Calculated properties

We ran PET-MAD-S 1.6 (machine-learned potential) on hexagonal ZrIrP (space group P-62m) and found that its elastic constant C44 is 78.63 GPa, its Poisson's ratio (Voigt–Reuss–Hill average) is 0.311, its longitudinal sound velocity vl (polycrystalline) is 5.229 km/s, its polycrystalline transverse sound velocity is 2.738 km/s and its Debye temperature derived from elastic moduli is 365.8 K.
When GeFBr (space group C2/m) is calculated with rVV10, the frequency of the lowest Γ-point optical mode (negative values denote imaginary frequencies) is 40.37 cm-1.
When monoclinic Al2TeSSe (space group Cc) (lattice fixed to that of Ga2TeSSe) is calculated with DFT-PBEsol (remark: without LO-TO splitting), the highest Γ-point phonon frequency is 458 cm-1.
When tetragonal Ni4Ga3Ge (space group P4/mmm) is calculated with DFT-PBEsol, the formation energy is -0.3 eV per atom.
We ran DFT (LDA) on monoclinic Pb2Cd2S3Te (space group Cm) (-0.8% uniaxial deformation along [010]) (remark: doubtful: it relaxed to a cell whose proportions differ from the given one's by over 8%) and found that its strain energy is 0.343 meV/atom and its longitudinal stress in uniaxial tension (+) or compression (−) is -0.565 GPa.
When Sr2CdO3 (space group Imm2) (+1.6% biaxial strain in the (001) plane) is calculated with DFT-r2SCAN, the strain energy is 4.689 meV/atom and the average of the two in-plane principal stresses (tension taken as positive) is 2.926 GPa.
We ran TPSS on orthorhombic HfAl5 (space group Cmmm) (-1% uniaxial deformation along [001]) and found that its average DOS within approximately ±0.2 eV of the Fermi level is 0.521 states/eV per atom, its strain energy is 0.398 meV/atom and its longitudinal stress in uniaxial tension (+) or compression (−) is -1.050 GPa.
When tetragonal LaRh2Ge2 (space group I4/mmm) is calculated with DFT-HSE06, the calculated energy gap is 0.0 eV.
When Cd7S2Se3Te2 (space group R3m) is calculated with DFT-r2SCAN, the frequency of the lowest Γ-point optical mode (negative values denote imaginary frequencies) is 17.73 cm-1.
We ran rSCAN on cubic Mn2CoGe (space group F-43m) (-2% biaxial strain parallel to (001)) (remark: doubtful: the run may have ended in a false, metastable or unconverged electronic or spin state) and found that its average DOS within approximately ±0.2 eV of the Fermi level is 0.495 states/eV per atom, its mean Fermi speed is 4.064 10⁵ m/s, its spin polarization near the Fermi level is -24.06 % and its maximum local spin moment is 3.749 μ_B.
We ran DFT-PBEsol on cubic MoSnO4 (space group P2_13) (+1.5% biaxial strain parallel to (001)) and found that its volume is 16 Å^3/atom.
When Ti2Ru3PtAl2 (space group I-4m2) is calculated with r2SCAN+SOC, the volume is 14 Å^3/atom.
We ran r2SCAN+SOC on cubic ScPdPtSn (space group F-43m) and found that its formation energy is -0.9 eV per atom.
We ran DFT-r2SCAN on orthorhombic HfTiMoCu (space group Imm2) and found that its average DOS within approximately ±0.4 eV of the Fermi level is 0.713 states/eV per atom.
When La3Y3Zn3Mg2Al (space group Imm2) is calculated with r2SCAN+SOC, the formation energy is -0.3 eV per atom.
When RuPt2CuAl2 (space group P-4m2) is calculated with DFT-PBEsol, the elastic constant C33 is 200.1 GPa, the elastic constant C44 is 27.68 GPa, the intraband plasma frequency ωp (isotropic average) is 2.799 eV, the basal-plane Drude plasma energy ħω_p is 3.125 eV, the bare c-axis plasma frequency ωp,c is 1.992 eV and the mean ρ0 × λ over crystal directions is 20.23 10⁻¹⁶ Ω m².